rev-vdW-DF2 predicts that W in place of one Ti atom 0.2 Å below the TiN(100) surface has a distance between W and the closest Ti atom of 2.88 Å.